With r²SCAN+rVV10, we obtain for HgAsP in Pna2_1 a formation energy per atom of 0.04 eV/atom.

Calculations on MgSi10C10 in R3m with HSE06 yield an atomic volume of 10.5 A^3/atom.

Calculations on CdMgGe2P4 in I-4 with HSE06 yield an a-axis lattice thermal conductivity at 300 K (BTE, HSE06) of 14.91 W m⁻¹ K⁻¹, a lattice contribution to the thermal conductivity along b at 300 K (Boltzmann transport, HSE06 hybrid functional) of 14.91 W m⁻¹ K⁻¹, a κ_L,c (300 K, BTE, HSE06) of 14.13 W m⁻¹ K⁻¹, a MFP below which phonons contribute 50% of κ_lat at 300 K (HSE06, BTE) of 323.8 nm, a mean lattice contribution to the thermal conductivity at 300 K with all elements monoisotopic (Boltzmann equation, HSE06) of 15.34 W m⁻¹ K⁻¹ and a proportion of heat-carrying phonon scattering due to 4-phonon interactions at 300 K (Peierls-Boltzmann equation, HSE06 hybrid functional) of 8.0 %.

Calculations on 1T-NbS2 with r²SCAN yield a spectral bandwidth of optical hyperbolicity of 0.00 eV, a chroma C* of 20, a lightness L* of 68, an a* of 4, a CIE 1976 colour parameter b* of 20 and a lowest of the three principal plasma energies of 2.72 eV.

Calculations on Na14Ho13F53 in P1 with r²SCAN0 yield an ε_∞ of 2.05.

With r²SCAN+rVV10, we obtain for TcMo2VU8 in Pmmm a net magnetic moment μ of 0.00 μ_B/atom.

With r²SCAN, we obtain for the (011) surface of LaBO3 in Pnma a surface formation energy of 0.95 J/m^2.

With r²SCAN, we obtain for RuBe3 in I4mm a net magnetic moment μ of 0.00 μ_B/atom.

Calculations on InLuCaSrTe4 in P2/m (temperature: 300) with r²SCAN yield a κ_L along c at 300 K (r2SCAN-BTE) of 1.65 W m⁻¹ K⁻¹.

With PBEsol, we obtain for the (103) facet of Tc2MoSi in P4/mmm a surface formation energy of 2.57 J/m^2.

With Boltzmann equation in r²SCAN, we obtain for Sn3As4 in P-43m (temperature: 300) an orientation-averaged phonon thermal conductivity at 300 K from r²SCAN Boltzmann transport calculations of 9.81 W m⁻¹ K⁻¹, a 300 K lattice thermal conductivity (LTC) in the lowest-κ direction from r2SCAN Boltzmann transport calculations of 9.81 W m⁻¹ K⁻¹, a ratio of maximum to minimum directional lattice thermal conductivity at 300 K from the Boltzmann transport equation with the r2SCAN functional of 1.00, an average phonon linewidth-to-frequency ratio at 300 K from the Boltzmann transport equation with r2SCAN of 0.46 % and an off-diagonal share of the lattice thermal conductivity at 300 K from r2SCAN Boltzmann transport of 0.86 %.

With Boltzmann equation in r²SCAN+rVV10, we obtain for HfAs2S2 in R-3m (temperature: 300) (remark: without scattering by electrons) an orientation-averaged phonon thermal conductivity at 300 K from r²SCAN Boltzmann transport calculations of 19.08 W m⁻¹ K⁻¹, a 300 K lattice thermal conductivity (LTC) in the lowest-κ direction from r2SCAN Boltzmann transport calculations of 0.80 W m⁻¹ K⁻¹ and a lattice thermal conductivity anisotropy κ_max/κ_min at 300 K (dispersion-corrected r2SCAN) of 35.1.

With r²SCAN, we obtain for beta-Li3N a calculated density of 1.71 g/cm³ and a signed distance to the hull of all other phases (positive above) of 15 meV/atom. In the lab, Li3N (hexagonal, P6/mmm) shows a density of 1.27 g/cm³ (298 K).

With r²SCAN+rVV10, we obtain for Cs2Cd2Te3 in P212121 an atomic volume of 41.1 A^3/atom.

With r²SCAN, we obtain for Mg6Sc2N in P-3m1 (spin-orbit: if heavy) a ρ(300 K) for 8 nm × 8 nm wire (r2SCAN, SOC-corrected where applicable) of 21.2 μΩ·cm and a ρ_ph(300 K) × density of 28.0 μΩ cm g/cm³.

Calculations on cubic In5AgS8 (temperature: 600, bands: hse06, carriers: holes, doping: 19) with strained cells' stresses (r²SCAN) yield an AMSET input longitudinal modulus of 102 GPa.

With PBEsol, we obtain for BeHfSi in P6_3/mmc a net magnetic moment μ of 0.00 μ_B/atom.

Calculations on TlRbS2 in I4/mcm with r²SCAN yield an atomic volume of 28.5 A^3/atom.

With HSE06, we obtain for ordered TlAs0.5P0.5 in I-42d a calculated density of 7.40 g/cm³ and a signed distance to the hull of all other phases (positive above) of 138 meV/atom.

Calculations on Cs2TlAsTe3 in P213 with r²SCAN+rVV10 yield a net magnetic moment μ of 0.00 μ_B/atom.

Calculations on the (100) surface of LaSiP3 in Pna21 with r²SCAN yield a surface formation energy of 0.67 J/m^2.

Calculations on NdBiBr in P4/nmm with r²SCAN+rVV10 yield a calculated density of 7.82 g/cm³, a signed distance to the hull of all other phases (positive above) of 233 meV/atom and a Fermi-level density of states of 0.42 per eV per atom.

Calculations on ordered CuSe0.5S0.5 in R3m with r²SCAN+rVV10 yield a calculated density of 5.46 g/cm³, a signed distance to the hull of all other phases (positive above) of 10 meV/atom, an energy of cohesion of 3.75 eV/atom and a Fermi-level density of states of 0.44 per eV per atom.

Calculations on PdFe3 in Fm-3m with r²SCAN yield a maximum local magnetic moment of 3.17 μB, a magnetization of 2.09 T, a magnitude of the spin polarisation of the Fermi-level density of states of 57 % and an E(lowest non-FM order) − E(FM) of 171 meV per magnetic atom.